Simulation summary

crystal	symmetry	case	method	remark	result
the reaction ScCp2Cl(g) + 8/3 SiH3Cl(g) → ScSi(s) + 1/6 SiCl4(g) + 2 CpH(g) + 3/2 SiCl2(g) + 3 H2(g)	-	-	RPBE//rev-vdW-DF2	this method missed its lab check, putting depositions too far uphill	electronic reaction energy 3.47 eV; reaction free energy with each gas at 1 bar (200 °C) 1.54 eV; reaction free energy with each gas at 1 bar (300 °C) 1.16 eV; reaction free energy with each gas at 1 bar (400 °C) 0.78 eV
initially bare diamond(100), with symmetric dimers (2×1), after adsorbing 4.0 HCl per nm²	-	periodic surface cell, 1.01 nm² in area	r²SCAN+rVV10	from a provisional projection; r2SCAN+rVV10's magnetism here may be an artefact	mean Cl-C ICOHP (added Cl bonded to 1 C) -8.17 eV; mean Cl-C bond order ICOBI (added Cl bonded to 1 C) 0.95
O-site N with added F close to the a-Al2O3/a-InGaZnO4 interface	-	2.5 Å from interface 1 on the amorphous InGaZnO4 side	TASK	one site in one model; includes a wider rearrangement of the stack; an unsure charge correction; the same calculation in HSE06 missed its lab check	transition level above valence band of amorphous InGaZnO4 (+4/-2) 1.14 eV
Zn_3 cluster on monolayer MoSe2	-	energetically preferred flat adsorption geometry	r²SCAN+rVV10	-	shortest Zn-Zn distance within the cluster 2.63 Å; shortest distance to a surface Se atom 3.01 Å; net Bader charge on the cluster 0.29 e; net Hirshfeld spin moment on the cluster 0.0 μB; adhesion energy against the free cluster frozen in this shape (positive if bound) 0.95 eV
the reaction IrCl(CO)3* → IrCl(CO)2* + CO* on Ir(111) precovered with 11.6 Al per nm²	-	1.03 nm² cell	optB88-vdW//rev-vdW-DF2	the same calculation in rev-vdW-DF2 missed its lab check on clean surfaces' barriers; the surface itself rearranges; an adsorbed state may be short-lived; it may split as it lands; the search may have missed a lower arrangement of the layer; the path may rise further; only an estimate, as no saddle converged; further bonds break past the saddle	activation barrier from the adsorbed reactant 2.05 eV
TS2 for cleavage of the Al–P bond of the AlP model cluster Al(OH)2(H2O)-PH2 by HF in water	-	3 further explicit waters, etchant at 1 mol/L, a path on which the metal first binds the new group; at this point: H transfer	B3LYP-D4/C-PCM	-	Al-P distance (bond to the leaving group) 2.390 Å; magnitude of the imaginary frequency 1175 cm-1
Al-doped Pbcn HfO2 (12.5 cat.% Al) with compensating O vacancies on 3.12% of O sites	-	lattice-matched to the polar phase's (001) plane under 0% biaxial strain, own minimum-energy orientation, cation disorder from a single Hf28Al4O62 SQS	r²SCAN+rVV10	not checked against measurements	shortest edge of the pseudocubic cell 4.973 Å; middle edge of the pseudocubic cell 5.248 Å; longest edge of the pseudocubic cell 5.525 Å
amorphous indium gallium oxide with an atomic In:Ga ratio of 2:1	-	O atom (bonded to 3 In and 1 Ga; 3.25 Å from the defect) at an O vacancy holding one H (charge -1; as H on metal; the missing O was bonded to 1 In and 2 Ga; nearest metals Ga at 1.8 Å, Ga at 2.0 Å, In at 2.4 Å, Ga at 2.8 Å and In at 3.1 Å)	r2SCAN	not checked against measurements; a learned potential made the glass; it may ionize in a larger cell; metals trap two of the electrons, and in HSE06 such forms are almost never as stable as charge +1; without the cell's charged background, about 0.2 eV higher per unit of positive charge; with the core hole its sign may differ	initial-state O 1s binding-energy shift (relative to its element's mean in the defect-free film) 0.26 eV; initial-state O 1s binding-energy shift (relative to the same atom without the defect) -0.26 eV
Si(001)/SiO2 interface, model 2	-	Si dangling bond (backed by three Si, a model of the Pb1 centre) with added H near the interface, at a depth of 1.1 Å in the Si from interface 2	r2SCAN	one site in one model; this method missed its lab check	Si-H bond length (charge state 0) 1.473 Å; harmonic Si-H stretch wavenumber (charge state 0) 2279 cm-1; anharmonic Si-H stretch wavenumber (charge state 0) 2215 cm-1; harmonic Si-D stretch wavenumber (charge state 0) 1640 cm-1; anharmonic Si-D stretch wavenumber (charge state 0) 1606 cm-1
BCl3 adsorbate on fluorinated MgO(111), σ(bridging F) = 13.1 nm⁻²	-	coverage 1.09 × 10¹⁴ cm⁻², molecular state	RPBE-D3//r²SCAN+rVV10	not checked against measurements	adsorption energy (negative if bound) -0.34 eV
cleavage by aqueous HCl of the W–N bond in a WO2(OH)-NHWO2OH cluster modeling the oxidized surface of tungsten nitride	-	microsolvated by 3 additional H2O, c(preassociated etchant) = 1 mol/L, entering ligand first adds to the metal center	r²SCAN-D4/SMD//B3LYP-D4	this method missed its lab check; includes the metal's uptake of water; the metal may hold too few waters; forms with a further bridge, which can be much lower, were left out	Gibbs energy of the reactant complex relative to the separated reactants (25 °C) -40.2 kJ/mol; Gibbs energy of the first transition state relative to the separated reactants (W-Cl forms, 25 °C) -20.3 kJ/mol; Gibbs energy of the intermediate relative to the separated reactants (with the bond whole and a new group other than water on the metal, 25 °C) -51.0 kJ/mol; Gibbs energy of the second transition state relative to the separated reactants (W-N breaks, 25 °C) -31.3 kJ/mol; Gibbs energy of the product complex relative to the separated reactants (25 °C) -102.9 kJ/mol
NbC	No. 225	F bound to the Nb vacancy	PBEsol on rescaled r²SCAN geometries	not checked against measurements	log10 of the vacancies per host atom needed to trap half of the F (100 °C) -52.9; log10 of the vacancies per host atom needed to trap half of the F (400 °C) -29.5; log10 of the vacancies per host atom needed to trap half of the F (800 °C) -18.7